When rock salt vanadium monohydride(100) surface (Fm$\bar{3}$m) is calculated with r2SCAN, the surface energy is 2.01 J/m².
We ran r2SCAN on trigonal Cu$_{2}$OsHf$_{3}$(0001) surface (P$\bar{3}$m1) and found that its surface energy is 1.92 J/m².
We ran r2SCAN+rVV10 on rhombohedral SnCuPTe(0001) surface (R3m) and found that its surface energy is 0.60 J/m².
We ran r2SCAN on triclinic Zr$_{7}$N$_{8}$(1$\bar{1}$2) surface (P$\bar{1}$) and found that its surface energy is 1.44 J/m².
We ran r2SCAN on monoclinic Mo$_{8}$SnZr$_{3}$O$_{32}$(101) surface (C2) and found that its surface energy is 0.72 J/m².
When triclinic Sc$_{6}$YLa$_{17}$O$_{36}$(101) surface (P1) is calculated with r2SCAN (remark: may be polar), the surface energy is 1.15 J/m².
We ran r2SCAN on the (103) surface of Sr2Zn5Si3 (P4mm) and found that its surface energy is 0.92 J/m².
When cubic Tb$_{16}$LiP$_{15}$(310) surface (Im$\bar{3}$m) is calculated with r2SCAN, the surface energy is 1.02 J/m².
We ran RPBE on monoclinic TlAs(401) surface (C2/m) and found that its surface energy is 0.03 J/m².
We ran r2SCAN+rVV10 on orthorhombic Ag$_{2}$SrSiS$_{4}$(010) surface (I222) and found that its surface energy is 0.47 J/m².
We ran r2SCAN+rVV10 on monoclinic Ga$_{4}$Na$_{3}$KTe$_{6}$(021) surface (C2/m) and found that its surface energy is 0.41 J/m².
We ran r2SCAN+rVV10 on monoclinic Pb$_{2}$GeTe$_{2}$Se$_{2}$(011) surface (P2$_{1}$/m) and found that its surface energy is 0.24 J/m².
We ran r2SCAN on the (001) surface of ZrVW (Imma) and found that its surface energy is 2.54 J/m².
When tetragonal Ir$_{4}$Co(130) surface (I4/m) is calculated with r2SCAN, the surface energy is 2.97 J/m².
When the (210) surface of Ti3B2 (P4/mbm) is calculated with PBEsol, the surface energy is 3.02 J/m².
When monoclinic CdC$_{6}$H$_{9}$N$_{9}$·3H$_{2}$O(20$\bar{1}$) surface (Cc) is calculated with r2SCAN+rVV10, the surface energy is 0.24 J/m².